Calculated properties

[PBEsol+DMFT] Zn9Ti2La in R-3m, Zr_Ti, dopant: Zr, 25%: largest lasting moment of a d shell in the paramagnet = 1.102 μB, largest instantaneous moment of a d shell = 1.975 μB
[PBEsol+DMFT] W4V3C2N5 in P3m1, Si_C (site 1 of 2), dopant: Si, 16.7%: largest lasting moment of a d shell in the paramagnet = 0.167 μB, largest instantaneous moment of a d shell = 1.753 μB
[PBEsol+DMFT] Mo2Ti2S7Te in P3m1, Zr_Ti (3-fold site), 1 in every 8 substituted: largest lasting moment of a d shell in the paramagnet = 0.335 μB, largest instantaneous moment of a d shell = 1.739 μB
[PBEsol+DMFT] Fe3Pd5 in P4/mmm: largest lasting moment of a d shell in the paramagnet = 2.834 μB, largest instantaneous moment of a d shell = 2.977 μB
[PBEsol+DMFT] fcc copper, Co_Cu, dopant: Co, 6.25%: largest lasting moment of a d shell in the paramagnet = 1.084 μB, largest instantaneous moment of a d shell = 1.617 μB
[PBEsol+DMFT] CrScS3 in R-3, Hf_Sc, 1 in every 6 substituted: largest lasting moment of a d shell in the paramagnet = 3.264 μB, largest instantaneous moment of a d shell = 3.460 μB
[PBEsol+DMFT] Fe6Ga2N in P4/mmm, V substituting for Fe (12-fold site), 1 in 24: largest lasting moment of a d shell in the paramagnet = 1.981 μB, largest instantaneous moment of a d shell = 2.429 μB
[PBEsol+DMFT] Co4AlTa in F-43m: largest lasting moment of a d shell in the paramagnet = 0.243 μB, largest instantaneous moment of a d shell = 1.452 μB, mass enhancement of the quasiparticles = 1.440
[PBEsol+DMFT] alpha-manganese molybdate in C2/m, Co_Mn (site 2 of 2), 1 in every 4 substituted (remark: not the ground state): largest lasting moment of a d shell in the paramagnet = 4.785 μB, largest instantaneous moment of a d shell = 4.808 μB
[PBEsol+DMFT] TiHf5C2N4 in P-3m1, neutral Va_Hf (site 1 of 3), 36-atom host supercell: largest lasting moment of a d shell in the paramagnet = 0.056 μB, largest instantaneous moment of a d shell = 1.433 μB
[PBEsol+DMFT] PdTiSi in Pnma, (010) surface plane, 5.6-Å-thick slab: largest lasting moment of a d shell in the paramagnet = 0.364 μB, largest instantaneous moment of a d shell = 1.684 μB, mass enhancement of the quasiparticles = 1.230
[PBEsol+DMFT] GaRhFeZr in F-43m, (110) surface plane, 8.6-Å-thick slab: largest lasting moment of a d shell in the paramagnet = 1.703 μB, largest instantaneous moment of a d shell = 2.286 μB, mass enhancement of the quasiparticles = 2.434
[PBEsol+DMFT] IrFe3Sc2 in R-3m, neutral Fe_Sc, 24-atom host supercell: largest lasting moment of a d shell in the paramagnet = 2.673 μB, largest instantaneous moment of a d shell = 2.844 μB
[PBEsol+DMFT] Al2CoFe in Fm-3m, (110) surface plane, 8.0-Å-thick slab: largest lasting moment of a d shell in the paramagnet = 1.550 μB, largest instantaneous moment of a d shell = 2.110 μB, mass enhancement of the quasiparticles = 2.450
[PBEsol+DMFT] TiNb2Hf2C5 in R3m, Ag_Ti, 1 in every 4 substituted: largest lasting moment of a d shell in the paramagnet = 0.077 μB, largest instantaneous moment of a d shell = 1.647 μB
[PBEsol+DMFT] Ir3Fe in Pm-3m: largest lasting moment of a d shell in the paramagnet = 0.782 μB, largest instantaneous moment of a d shell = 2.012 μB
[PBEsol+DMFT] PdNi6 in R-3m: largest lasting moment of a d shell in the paramagnet = 0.422 μB, largest instantaneous moment of a d shell = 1.046 μB, mass enhancement of the quasiparticles = 2.429
[PBEsol+DMFT] NbTa2O6 in P42/mnm, Sc_Nb, 1 in every 4 substituted: largest lasting moment of a d shell in the paramagnet = 0.382 μB, largest instantaneous moment of a d shell = 1.478 μB
[PBEsol+DMFT] MnBaP2Se8 in P-3, Sb_P, 1 in every 6 substituted: largest lasting moment of a d shell in the paramagnet = 3.508 μB, largest instantaneous moment of a d shell = 3.708 μB
[PBEsol+DMFT] Co2Pt3Ni in P4/mmm, Fe substituting for Co (site 1 of 3), 12.5% Fe: largest lasting moment of a d shell in the paramagnet = 2.783 μB, largest instantaneous moment of a d shell = 2.970 μB
[PBEsol+DMFT] PtFeMn6 in P4/mmm: largest lasting moment of a d shell in the paramagnet = 1.959 μB, largest instantaneous moment of a d shell = 2.720 μB
[PBEsol+DMFT] Zr2Co3Al in P63/mmc, (10-10) surface, 4.4 Å film: largest lasting moment of a d shell in the paramagnet = 0.726 μB, largest instantaneous moment of a d shell = 1.549 μB, mass enhancement of the quasiparticles = 1.594
[PBEsol+DMFT] W2VCN2 in P-6m2: largest lasting moment of a d shell in the paramagnet = 0.142 μB, largest instantaneous moment of a d shell = 1.708 μB, mass enhancement of the quasiparticles = 1.149
[PBEsol+DMFT] CuPt2Mo4Nb in P-4m2, Ag_Cu, 1 in every 4 substituted: largest lasting moment of a d shell in the paramagnet = 0.138 μB, largest instantaneous moment of a d shell = 1.786 μB
[PBEsol+DMFT] CrP2, (100) film, about 7 Å thick: largest lasting moment of a d shell in the paramagnet = 0.391 μB, largest instantaneous moment of a d shell = 1.940 μB, mass enhancement of the quasiparticles = 1.328
[PBEsol+DMFT] BaNiO3 in P63mc, Cu substituting for Ni, 1 in 6: largest lasting moment of a d shell in the paramagnet = 0.489 μB, largest instantaneous moment of a d shell = 1.190 μB
[PBEsol+DMFT] Fe4CaSr3O12 in P4/mmm: largest lasting moment of a d shell in the paramagnet = 3.686 μB, largest instantaneous moment of a d shell = 3.854 μB
[PBEsol+DMFT] TiSc2B6 in P6/mmm: largest lasting moment of a d shell in the paramagnet = 0.099 μB, largest instantaneous moment of a d shell = 1.537 μB, mass enhancement of the quasiparticles = 1.040
[PBEsol+DMFT] SnCrO2 in P63/mmc, neutral Cr_i, 32-atom host supercell: largest lasting moment of a d shell in the paramagnet = 3.629 μB, largest instantaneous moment of a d shell = 3.833 μB
[PBEsol+DMFT] VSiSb in P4/nmm: largest lasting moment of a d shell in the paramagnet = 0.125 μB, largest instantaneous moment of a d shell = 1.834 μB
[PBEsol+DMFT] NiRu2 in Cmcm: largest lasting moment of a d shell in the paramagnet = 0.150 μB, largest instantaneous moment of a d shell = 1.581 μB, mass enhancement of the quasiparticles = 1.326
[PBEsol+DMFT] In4MnMgSe8 in R3m, P_Se (next to 4 In), 1 in every 16 substituted (remark: not the ground state): largest lasting moment of a d shell in the paramagnet = 4.314 μB, largest instantaneous moment of a d shell = 4.381 μB